Simulation summary

formula & symmetry & method & bulk modulus K [GPa] \\
\hline
KBa$_{3}$Ta$_{4}$O$_{12}$ & Im$\bar{3}$m & r2SCAN meta-GGA & 199 \\
CoWTe$_{4}$ & P6$_{3}$/mmc & r2SCAN+rVV10 & 46 \\
Ba$_{3}$ZnTe$_{2}$S$_{3}$ & P6$_{3}$/m & r2SCAN+rVV10 & 29 \\
BeAl2Se4 & P-42m & r2SCAN+rVV10 & 59 \\
trigonal C$_2$Mo$_2$N$_4$NbTa$_3$ & P3m1 & r2SCAN meta-GGA & 351 \\
Bi4Ti3O12 & R-3 & r2SCAN+U & 156 \\
SiTe$_{2}$ & I$\bar{4}$2d & r2SCAN meta-GGA & 17 \\
HfTa$_{3}$O$_{6}$ & R$\bar{3}$ & r2SCAN meta-GGA & 158 \\
ScAlCO & P$\bar{3}$m1 & r2SCAN+rVV10 & 171 \\
orthorhombic InS & Pnnm & r2SCAN+rVV10 & 35 \\
MgHfS$_{3}$ & R$\bar{3}$ & r2SCAN+rVV10 & 82 \\
Li$_{2}$PbSnBi$_{5}$Sb & R3m & r2SCAN+rVV10 & 34 \\